crystal, space group, theory, remark, formation energy per atom [eV atom⁻¹]
Co5 Fe3, "Amm2, #38", LAK, doubtful: it includes the strain energy of another functional's geometry, 0.12